r2SCANh run on BaY2O4 (space group Pnma) finished: static permittivity = 17.2